Calculated properties

TaCuAl10 [R-3, #148]
functional: r²SCAN
density of states N(E) averaged over approximately E_F ± 0.4 eV: 0.402 states/eV per atom

Hf2CN [P4/mmm, #123]
functional: PBE
density of states N(E) averaged over approximately E_F ± 0.4 eV: 0.223 states/eV per atom
Voigt–Reuss–Hill shear modulus: 192.1 GPa
Young's modulus E in the Hill approximation: 459.0 GPa
C11: 497.5 GPa
C12: 147.8 GPa
C13: 104.9 GPa

Pu2C3-type lanthanum sesquicarbide
functional: PBE
density of states N(E) averaged over approximately E_F ± 0.4 eV: 0.662 states/eV per atom

ordered PtS0.6Se1.4 [Cm, #8]
functional: r2SCAN+rVV10
density of states N(E) averaged over approximately E_F ± 0.4 eV: 0.185 states/eV per atom